Simulation summary

Bismuth-site antimony (Sb(Bi)) (3-fold site) in BiAt (space group C2/m, no. 12) (1 in 12) was studied in PET-MAD-S 1.6+D3(BJ) (machine-learned potential), where its substitution energy equals 0.07 eV.

A (100) film of Ta6Ru5Rh (about 12 Å thick ({110} on the underlying tetragonal axes), with Mn for the outermost Ru) was studied in DFT (r2SCAN) (remark: doubtful), where its workfunction equals 4.45 eV.

The (100) surface of CaCoMnGe₂ (space group I-4m2, no. 119) (5.9 Å film) was studied in DFT (PBEsol), where its calculated electronic band gap equals 0.00 eV.

Within r2SCAN+SOC, a neutral nitrogen vacancy (V(N)) (site 4 of 4) in Hf₂Zr₅C₃N₄ (space group Cm, no. 8) (42-atom cell, from the pure elements) (remark: doubtful: it includes the strain energy of another functional's geometry) is found to have an E_form of 3.32 eV.

The (10-10) surface of Mg₃Y₃PtPd₂ (space group P-62m, no. 189) (6.3 Å film) was studied in WC, where its workfunction equals 2.65 eV.

Selenium-site bismuth (Bi(Se)) (next to 4 Cd) in Cd₇HgS₆Se₂ (space group P3m1, no. 156) (1 in 6) was studied in DFT (r2SCAN), where its a-axis length equals 4.210 Å, its c equals 27.72 Å, its mean distance between the dopant and its 4 nearest neighbours equals 2.821 Å and its atomic volume change ΔΩ/Ω0 equals 1.100 %.

The (110) surface of K3NbSe2Te2 (space group Fmm2) (20.2 Å film) was studied in PET-OMat-S (machine-learned potential), where its E_surf equals 0.15 J/m^2.

Ca2MgPd2 (space group Immm) was studied in DFT (r2SCAN), where its a-axis length equals 4.313 Å, its b equals 5.905 Å, its c equals 8.914 Å, its crystallographic density Dx equals 4.642 g/cm³, its mean NN distance equals 2.839 Å and its shortest interatomic distance d_min equals 2.664 Å.

CoNi₃ (space group Imm2, no. 44) was studied in PET-OMat-S (machine-learned potential), where its Voigt–Reuss–Hill shear modulus equals 85.52 GPa, its Hill Young's modulus EH equals 223.7 GPa, its Poisson's ratio νH in the Hill approximation equals 0.308, its vL (polycrystal) equals 5.839 km/s, its isotropic aggregate VS equals 3.078 km/s and its elastic Debye temperature θD equals 463.4 K.

LaNi₂In (space group P6₃/mmc, no. 194) was studied in GAM (remark: doubtful: it includes the strain energy of another functional's geometry), where its heat of formation equals -0.20 eV atom⁻¹.

Within hybrid DFT (HSE06), a neutral nitrogen vacancy (V(N)) (next to 6 Zr) in ordered Hf₀.₂₅Zr₀.₇₅N (space group P-6m2, no. 187) (32-atom cell) is found to have a DOS within ~0.4 eV of EF of 0.247 states/eV per atom.

Within DFT (PBEsol), In substituting for Sb in Sn4SbAs2 (space group I-42m) (1 in 5) is found to have a substitution energy of -0.11 eV.

Mn substituting for Cu in CuInHfSe4 (space group Imma) (1 in 4) was studied in DFT (r2SCAN), where its a-axis length equals 7.650 Å, its b equals 7.828 Å, its c equals 11.27 Å, its mean distance between the dopant and its 4 nearest neighbours equals 2.520 Å and its atomic volume change ΔΩ/Ω0 equals 1.390 %.

A neutral antimony-on-gallium antisite (Sb(Ga)) in Hf₅Ga₂Sb (space group Fmmm, no. 69) (32-atom cell, from the pure elements) was studied in N12 (remark: doubtful: it includes the strain energy of another functional's geometry), where its E_form equals -0.56 eV.

Si substituting for As in In4NP2As (space group Pm) (1 in 4) was studied in MACE-MPA-0 (machine-learned potential), where its substitution energy equals 1.30 eV.

Within hybrid DFT (HSE06), the (010) surface of Rb2TiF5 (space group Immm) (12.6 Å film) (remark: doubtful) is found to have a calculated electronic band gap of 1.15 eV.

A neutral strontium vacancy (V(Sr)) in SrRhGe₃ (space group I4mm, no. 107) (25-atom cell) was studied in DFT (LDA), where its DOS within ~0.4 eV of EF equals 0.471 states/eV per atom.

The (100) surface of ScPtIn₂ (space group I4/mmm, no. 139) (4.5 Å film) was studied in DFT (LDA) (remark: doubtful: it includes the strain energy of another functional's geometry), where its E_surf equals 1.22 J/m^2.

The (010) surface of MgBeSe2 (space group Cm) (3.8 Å film) was studied in DFT (r2SCAN), where its E_surf equals 0.36 J/m^2.

Within DFT (PBEsol), titanium-site zirconium (Zr(Ti)) in ordered Hf₀.₅Ti₀.₅Mn₂ (space group F-43m, no. 216) (1 in 4) is found to have a substitution energy of 0.25 eV.

Within HSEsol, the (11-20) surface of W₂C (space group P-31m, no. 162) (7.8 Å film) is found to have a DOS within ~0.2 eV of EF of 0.464 states/eV per atom.

Within SevenNet-0 (machine-learned potential), Mo₄Cr₃WMn₄Al₄ (space group P-43m, no. 215) is found to have a heat of formation of -0.14 eV atom⁻¹.

Within DFT (PBEsol), neutral interstitial oxygen (Oᵢ) in La₂BiO₅ (space group C2, no. 5) (32-atom cell, from the pure elements) (remark: doubtful: a reported test of magnetic order or of stability may not show what is said of it) is found to have an E_form of -1.03 eV.

Within hybrid DFT (HSE06), the (001) surface of LaAl₃O₆ (space group C2/c, no. 15) (5.4 Å film) is found to have a calculated electronic band gap of 5.04 eV.

A neutral boron interstitial defect (Bᵢ) in Sc₈Te (space group P-62m, no. 189) (27-atom cell) was studied in DFT (r2SCAN), where its DOS within ~0.4 eV of EF equals 1.033 states/eV per atom.

Within AM05, the (100) surface of Y2Te3 (space group Fddd) (8.6 Å film) is found to have an electron affinity χ of 3.88 eV.

La₄AgPdNi₆As₈ (space group I-42m, no. 121) was studied in MACE-MPA-0 (machine-learned potential), where its Voigt–Reuss–Hill shear modulus equals 40.30 GPa, its Hill Young's modulus EH equals 106.5 GPa, its highest Gamma-point phonon wavenumber of the calculated cell equals 207.4 cm-1, its energy of mixing ΔE_mix (reference states: La₂PdNi₃As₄ and La₂AgNi₃As₄, both in space group P-4m2) equals 1.385 meV atom⁻¹, its Poisson's ratio νH in the Hill approximation equals 0.321 and its vL (polycrystal) equals 4.406 km/s.

BaIr (space group P6₃/mmc, no. 194) was studied in DFT (r2SCAN) (remark: doubtful), where its DOS within ~0.4 eV of EF equals 0.553 states/eV per atom.

Within DFT (PBEsol), RbFeO6I (space group P312) is found to have a calculated energy gap between occupied and unoccupied states of 0.190 eV.

Within r2SCAN+rVV10, zirconium-site vanadium in WC-type ZrTe (1 in 18) is found to have a DOS within ~0.4 eV of EF of 0.299 states/eV per atom, a spin polarization ratio near the Fermi energy of 28.14 %, a net spin magnetisation per cell of 1.279 Bohr magnetons and a largest single-site spin moment (m_max) of 2.474 Bohr magnetons.

Within DFT (r2SCAN), the (11-20) surface of Mn2Co2SiGe (space group P-6m2) (4.0 Å film) (remark: doubtful) is found to have a workfunction of 4.62 eV.

The (110) surface of Ca3Pd4Bi2 (space group C2/m) (8.4 Å film) was studied in HSEsol+SOC, where its workfunction equals 3.59 eV.